DFT results

| formula | system | theory | remark | thermochemical onset at 0 K [eV] |
|---|---|---|---|---|
| the gas-phase dissociative electron attachment e⁻ + SbFCl → SbCl + F⁻ | - | B2GP-PLYP-D3(BJ)//ωB97X-D3(BJ) | not checked against measurements | 0.97 |
| gas-phase dissociative ionization e⁻ + SiH(NMe2)3 → Si(NMe2)3⁺ + H + 2 e⁻ | - | B2GP-PLYP-D3(BJ)//ωB97X-D3(BJ) | not checked against measurements | 8.72 |
| gas-phase dissociative electron attachment e⁻ + BMe(OtBu) → BMe + OtBu⁻ | - | B2GP-PLYP-D3(BJ)//ωB97X-D3(BJ) | not checked against measurements | 3.03 |
| gas-phase electron-impact dissociative ionization RuHF₂ + e⁻ → F⁺ + RuHF + 2e⁻ | - | PBE0-D3(BJ)//ωB97X-D3(BJ) | not checked against measurements; a ground state's spin is unsure | 22.19 |
| gas-phase dissociative electron attachment e⁻ + Ir(Me-amd)(cod) → Ir(cod)⁻ + Me-amd | Me-amd: N,N'-dimethylacetamidinato, cod: 1,5-cyclooctadiene | PBE0-D3(BJ)//ωB97X-D3(BJ) | not checked against measurements | 4.30 |
| the gas-phase dissociative ionization e⁻ + Ta(vinyl)Cl4 → TaCl4 + C2H3⁺ + 2 e⁻ | - | B2GP-PLYP-D3(BJ)//ωB97X-D3(BJ) | not checked against measurements | 11.45 |
| gas-phase dissociative ionization e⁻ + Hf(NMe2) → Hf + NMe2⁺ + 2 e⁻ | - | B2GP-PLYP-D3(BJ)//ωB97X-D3(BJ) | not checked against measurements; an atom's spin-orbit lowering may be too small; a ground state's spin is unsure; the ion is taken intact, though it has a lower isomer | 12.84 |
| the gas-phase dissociative electron attachment e⁻ + ReF6 → ReF5⁻ + F | - | B2GP-PLYP-D3(BJ)//ωB97X-D3(BJ) | not checked against measurements | 0.69 |
| the gas-phase dissociative ionization e⁻ + NEtMe2 → NMe2⁺ + C2H5 + 2 e⁻ | parent molecule: ethyldimethylamine | r2SCAN-D4//ωB97X-D3(BJ) | a ground state's spin is unsure; the ion is taken intact, though it has a lower isomer | 11.46 |
| electron-attachment-induced SiH₃O loss from gas-phase AlCl(OSiH₃) giving AlCl⁻ | - | CCSD(T)//ωB97X-D3(BJ) | not checked against measurements | 3.60 |
| gas-phase electron-impact dissociative ionization e + PO₂Cl → POCl⁺ + O + 2e | - | CCSD(T)//ωB97X-D3(BJ) | not checked against measurements | 15.87 |
| gas-phase dissociative electron attachment e⁻ + MgCl(NHMe) → MgCl + NHMe⁻ | - | r2SCAN-D4//ωB97X-D3(BJ) | not checked against measurements | 2.59 |
| dissociative electron attachment to gas-phase BH₂(SiH₃) forming SiH₃⁻ and BH₂ | - | CCSD(T)//ωB97X-D3(BJ) | not checked against measurements | 2.27 |
| electron-induced dipolar dissociation of gaseous SbHCl₂ into Cl⁻ and SbHCl⁺ | - | CCSD(T)//ωB97X-D3(BJ) | not checked against measurements | 8.17 |
| Ir–I bond scission on electron attachment to gas-phase IrI giving Ir⁻ and neutral I | - | PBE0-D3(BJ)//ωB97X-D3(BJ) | not checked against measurements | 1.19 |
| gas-phase ion-pair formation e⁻ + AlH2(iBu) → AlH2⁻ + iBu⁺ (rearranged) + e⁻ | - | CCSD(T)//ωB97X-D3(BJ) | not checked against measurements | 8.80 |
| gas-phase dissociative electron attachment e⁻ + InHEt2 → InHEt + C2H5⁻ | - | CCSD(T)//ωB97X-D3(BJ) | not checked against measurements | 2.72 |
| the gas-phase dissociative electron attachment e⁻ + ZnCl(dmp) → ZnCl⁻ + dmp | dmp: 3-dimethylaminopropyl | ωB97M-V//ωB97X-D3(BJ) | not checked against measurements | 1.44 |
| the gas-phase dissociative ionization e⁻ + Ga(iPr) → Ga⁺ + iPr + 2 e⁻ | - | CCSD(T)//ωB97X-D3(BJ) | not checked against measurements | 8.25 |
| gas-phase ion-pair formation e⁻ + c-C4H2F6 → C4HF6⁺ (SMILES FC1(F)[CH]C(F)(F)C1(F)F) (rearranged) + H⁻ + e⁻ | parent molecule: 1,1,2,2,3,3-hexafluorocyclobutane | ωB97M-V//ωB97X-D3(BJ) | not checked against measurements | 12.06 |
| the gas-phase dissociative ionization e⁻ + CoS2 → CoS + S⁺ + 2 e⁻ | - | ωB97M-V//ωB97X-D3(BJ) | not checked against measurements; a ground state's spin is unsure | 12.95 |
| reaction RhCl(PF₃)(g) + e⁻ → RhCl⁺(g) + PF₃⁻(g) + e⁻ | - | ωB97M-V//ωB97X-D3(BJ) | not checked against measurements; a ground state's spin is unsure | 11.02 |
| gas-phase dissociative ionization e⁻ + Hf(MeCp)Me(OMe) → HfMe(OMe)⁺ + MeCp + 2 e⁻ | - | ωB97M-V//ωB97X-D3(BJ) | not checked against measurements | 10.63 |
| dissociative attachment process e + SnH₂F₂ → H⁻ + SnHF₂ in the gas phase | - | PBE0-D3(BJ)//ωB97X-D3(BJ) | not checked against measurements | 2.37 |